Within rev-vdW-DF2, the band of the antisymmetric C-H stretch of CH2 bonded to C and Ir (one mode per cell) at the reacting site before the step Et* + H* → C2H6 (earlier: C2H6 dissociates at a bond to H) on clean Ir(111) (1.0 nm² per periodic cell) (remark: not checked against measurements) is found to have an infrared intensity I<sub>⊥</sub> (per cell, field perpendicular to the surface plane) of 0.1 km/mol.
A C atom (bonded to 2 H, N and C; one of 2 alike) of intact adsorbed HNEt2 on clean Cu(111) (at a coverage of 1.14/nm²) was studied in r2SCAN on r2SCAN+rVV10 geometries (remark: the hole is probably overscreened in this small cell), where its final-state Bader charge of C, including the core-hole charge equals -0.78 e and its Bader electron gain ΔN of the adsorbate in response to core ionization (overestimates the transferred charge) equals 0.37.
An O atom (in C4H11O3P; bonded to H and P; donating an H bond to Cl; one of 2 alike) of reacted BuPO3H2 (bonded to the surface, from which Cl came loose) on dimerized Si(100) (2×1) with a monolayer of Cl, one on each dimer atom (at a coverage of 0.42/nm²) was studied in HSE06 ΔSCF on r2SCAN+rVV10 geometries (remark: not checked against measurements; other products may be lower), where its core-level O 1s binding-energy shift (relative to O bonded to H and P in gaseous BuPO3H2) equals -0.45 eV.
Within r2SCAN + T-matrix and Boltzmann transport, a B<sub>i</sub> center in argutite (GeO<sub>2</sub>) (+3 charge state, 1 × 10²⁰ defects per cm³, excluding scattering by free carriers, isotropic average) (remark: this method missed its lab check on dopants that give free carriers; the defect's scattering is probably a little low) is found to have a phonon thermal conductivity at 300 K with mean free paths limited to 20 nm by boundary scattering of 12.0 W/m·K, a phonon thermal conductivity at 300 K with mean free paths limited to 100 nm by boundary scattering of 19.5 W/m·K and a phonon thermal conductivity at 300 K with mean free paths limited to 1000 nm by boundary scattering of 29.1 W/m·K.
The band of the antisymmetric N-H stretch of NH2 bonded to two Ru (one mode per cell) at the reacting site before the step NH2* → NH* + H* (earlier: NH2 is adsorbed alone) on clean Ru(0001) (1.0 nm² per periodic cell) was studied in rev-vdW-DF2 (remark: such values missed their lab check in r2SCAN+rVV10), where its harmonic frequency ω equals 3383 1/cm.
An H atom (neighbours Ga at 1.63 Å (which has 3 O), In at 2.29 Å (4 O), In at 2.31 Å (5 O); nearest O at 2.56 and 2.62 Å) at an O vacancy holding one H (charge 0; as H on metal; the missing O was bonded to 2 In and 1 Ga; nearest metals Ga at 2.0 Å, In at 2.1 Å, In at 2.2 Å, In at 3.2 Å and Zn at 3.3 Å) in amorphous InGaZnO_x (In/Ga/Zn molar ratio 1/2/1) was studied in r²SCAN (remark: a learned potential made the glass; it may ionize in a larger cell; this form is never the stable one in HSE06), where its s contribution to the local spin moment in the PAW sphere equals 0.011 electrons.
Within r2SCAN on HSE06 geometries, the S<sub>C</sub>-Ga<sub>Si</sub> complex in 4H-SiC (4H polytype, charge 0, spin 1/2, on the hexagonal site of C and the hexagonal site of Si, about C1 symmetry, nucleus: C with 4 Si at 1.84 to 1.89 Å, 1.84 Å from the atom with the most spin) (remark: may not be the lowest state of this charge; the cell is far too small for this state; sensitive to the k-mesh; rough, as it's sensitive to the k-mesh; in a test radical the isotropic part was over 25% off the all-electron value) is found to have an isotropic ¹³C hyperfine coupling constant of 42.5 MHz and a b(¹³C) (where A∥ = a + 2b) of -0.70 MHz.
Within HISS, the Cd<sub>Ga</sub>-Ca<sub>Ga</sub> complex in α-GaN (spin-polarized, total moment 1 μB at charge state -1 and 0 μB at charge state -2, not the lowest-energy structure but a metastable one at charge state -2) (remark: the pair isn't bound at some charges; this method missed its lab check) is found to have an ε(−1/−2) − E<sub>v</sub> of 1.72 eV and an E<sub>c</sub> − ε(−1/−2) of 2.34 eV.
decomposition of adsorbed CH<sub>3</sub>CCH to adsorbed CH<sub>3</sub>C and adsorbed CH on Co/Si-terminated CoSi<sub>2</sub>(110) was studied in optB88-vdW//rev-vdW-DF2 (remark: not checked against measurements), where its energy of reaction with all species adsorbed separately equals 0.37 eV.
Zn_3 on graphene (lowest-lying isomer found, unreacted with the support) was studied in GGA-PBEsol (remark: the same calculation in r2SCAN+rVV10 missed its lab check), where its per-atom dissociation energy of the supported cluster into isolated adatoms equals 0.19 eV, its energy to remove one atom from the cluster as an isolated adatom equals 0.44 eV, its formation energy per atom relative to the bulk metal equals 1.34 eV and its energy released per atom on forming the adsorbed cluster from free gas-phase atoms (positive if exothermic) equals 0.24 eV.
the ligand-exchange pathway from NbF<sub>5</sub> + SiCl(CH<sub>3</sub>)<sub>3</sub> to NbClF<sub>4</sub> + SiF(CH<sub>3</sub>)<sub>3</sub> in the gas phase was studied in ωB97X-D3(BJ), where its length of the newly formed Nb–Cl bond in the first product equals 2.25 Å, its Nb–Cl Mayer bond order in the first product (new bond) equals 1.12, its Hirshfeld partial charge on the Nb atom of the first product equals 1.06 e, its interatomic distance R(Si-F) of the newly created bond in the second product equals 1.62 Å, its Mayer bond order between the newly bonded Si and F atoms in the second product equals 1.07 and its Hirshfeld charge at the Si center of the second product equals 0.45 e.
Within r2SCAN on r2SCAN+rVV10 geometries, a C atom (in C6H18N3Ti; bonded to 3 H and N; one of 6 alike) of the adsorbed product of the step O-H* + Ti(NMe2)4 → O-Ti(NMe2)3* + HNMe2 on AlN(10-10) surface with every topmost Al capped by one OH and every topmost N by one H (at a coverage of 1.08/nm²) (remark: the surface is metastable, as it has a lower form; the product may have lower forms) is found to have a ground-state q<sub>Bader</sub>(C) of 0.40 e, a final-state Bader charge of C, including the core-hole charge of -0.75 e, a Bader electron gain ΔN of the adsorbate in response to core ionization (overestimates the transferred charge) of 0.12 and an initial-state ΔBE(C 1s) range across like atoms (max − min) of 0.42 eV.